| Compound | Space group | System | Functional | Result |
|---|---|---|---|---|
| HfZrO4 | No. 7 | aluminum on the hafnium site complexed with yttrium on the hafnium site, an ordered alloy | r²SCAN | metastable (1−/2−) level relative to the valence band maximum 0.62 eV |
| L12 Mn3Ge(1 1 1) surface | No. 221 | Mn3Ge termination above Mn3Ge | r²SCAN | vacuum work function 4.31 eV |